Simulation summary

HSE06 run on Ga2LaSi2 (11-20) surface in P-3m1, trigonal, d_slab = 12.8 Å finished: work function = 3.72 eV
r2SCAN+SOC run on Y2Pt6Al in C2/m, (001) surface, 12.0 Å film finished: work function = 4.70 eV
WC run on germanium monoxide (GeO), As substituting for O (AsO) in a sheet, x_As = 6.25% finished: work function = 4.98 eV
HSE06 run on Au3Ag2 in I4/mmm, (110) surface, 4.0 Å film (remark: doubtful) finished: work function = 4.91 eV